Simulation summary

Within rev-vdW-DF2, a single Ru dopant replacing a host atom 2.3 Å under the Pt(111) surface is found to have a vertical offset of Ru above the highest atoms of the clean substrate of -2.31 Å, an off-site displacement of Ru of 0.01 Å, a shortest Ru–Pt distance of 2.75 Å, a Bader charge of the ruthenium atom of 0.50 e and a greatest distance moved by a host atom of 0.06 Å.
Within rev-vdW-DF2, Ru in place of one N atom 4.3 Å below the TiN(100) surface is found to have a vertical offset of Ru above the highest atoms of the clean substrate of -4.16 Å, an off-site displacement of Ru of 0.13 Å, a shortest Ru–Ti distance of 2.28 Å, a Bader charge of the ruthenium atom of -1.17 e and a greatest distance moved by a host atom of 0.39 Å.
substitutional Ru at the Al site 2.5 Å below the Al/Sc-terminated Al₃Sc(111) surface was studied in rev-vdW-DF2, where its vertical offset of Ru above the highest atoms of the clean substrate equals -2.54 Å, its off-site displacement of Ru equals 0.06 Å, its shortest Ru–Sc distance equals 2.78 Å, its shortest Ru–Al distance equals 2.79 Å, its Bader charge of the ruthenium atom equals -1.99 e and its greatest distance moved by a host atom equals 0.14 Å.
Within rev-vdW-DF2, Ru in place of one Si atom 0.5 Å below the Si-terminated tetragonal WSi2(112) surface is found to have a vertical offset of Ru above the highest atoms of the clean substrate of -0.19 Å, an off-site displacement of Ru of 0.35 Å, a shortest Ru–Si distance of 2.35 Å, a shortest Ru–W distance of 2.71 Å, a Bader charge of the ruthenium atom of -0.69 e and a greatest distance moved by a host atom of 0.42 Å.
Ru_Si in tetragonal MoSi₂(110) (Mo/Si termination, site depth 2.3 Å) was studied in rev-vdW-DF2, where its vertical offset of Ru above the highest atoms of the clean substrate equals -2.10 Å, its off-site displacement of Ru equals 0.21 Å, its shortest Ru–Mo distance equals 2.45 Å, its shortest Ru–Si distance equals 2.56 Å, its Bader charge of the ruthenium atom equals -0.47 e and its greatest distance moved by a host atom equals 0.16 Å.
Ru-doped stepped Rh(211) (one substitutional dopant in the top plane) was studied in rev-vdW-DF2, where its vertical offset of Ru above the highest atoms of the clean substrate equals -0.05 Å, its off-site displacement of Ru equals 0.05 Å, its shortest Ru–Rh distance equals 2.56 Å, its Bader charge of the ruthenium atom equals 0.14 e and its greatest distance moved by a host atom equals 0.05 Å.
Within rev-vdW-DF2, Ru_Si in IrSi(011) (Si-terminated, top-plane site) (axes chosen so that b < a < c) is found to have a vertical offset of Ru above the highest atoms of the clean substrate of 0.30 Å, an off-site displacement of Ru of 0.43 Å, a shortest Ru–Si distance of 2.48 Å, a shortest Ru–Ir distance of 2.52 Å, a Bader charge of the ruthenium atom of 0.07 e and a greatest distance moved by a host atom of 0.23 Å.
Within rev-vdW-DF2, Ru_Sc in ScSi(010) (Sc-terminated, top-plane site) (axes c < a < b) is found to have a vertical offset of Ru above the highest atoms of the clean substrate of -0.53 Å, an off-site displacement of Ru of 0.53 Å, a shortest Ru–Si distance of 2.53 Å, a shortest Ru–Sc distance of 2.83 Å, a Bader charge of the ruthenium atom of -0.67 e and a greatest distance moved by a host atom of 0.11 Å.
Ru in place of one Al atom in the top plane of the Al-terminated θ-CuAl2(001) surface (Ru relaxes off the site) was studied in rev-vdW-DF2 (remark: run without spin, though it may be magnetic), where its vertical offset of Ru above the highest atoms of the clean substrate equals -0.37 Å, its off-site displacement of Ru equals 0.92 Å, its shortest Ru–Al distance equals 2.44 Å, its shortest Ru–Cu distance equals 2.83 Å, its Bader charge of the ruthenium atom equals -2.57 e and its greatest distance moved by a host atom equals 0.83 Å.
Within rev-vdW-DF2, ruthenium replacing one host atom in the outermost plane of the molybdenum (111) surface is found to have a vertical offset of Ru above the highest atoms of the clean substrate of -0.05 Å, an off-site displacement of Ru of 0.05 Å, a shortest Ru–Mo distance of 2.42 Å, a Bader charge of the ruthenium atom of -0.65 e and a greatest distance moved by a host atom of 0.02 Å.
one Ru solute atom at a substitutional site 4.0 Å under the FM Co(0001) surface was studied in rev-vdW-DF2, where its vertical offset of Ru above the highest atoms of the clean substrate equals -3.94 Å, its off-site displacement of Ru equals 0.02 Å, its shortest Ru–Co distance equals 2.48 Å, its Bader charge of the ruthenium atom equals -0.21 e, its change in the slab's magnetic moment equals -1.5 μB and its greatest distance moved by a host atom equals 0.07 Å.
Co/Si-terminated CoSi(100) with one Si atom 0.6 Å below the surface replaced by Ru was studied in rev-vdW-DF2, where its vertical offset of Ru above the highest atoms of the clean substrate equals -0.68 Å, its off-site displacement of Ru equals 0.07 Å, its shortest Ru–Co distance equals 2.32 Å, its shortest Ru–Si distance equals 2.64 Å, its Bader charge of the ruthenium atom equals -0.15 e and its greatest distance moved by a host atom equals 0.11 Å.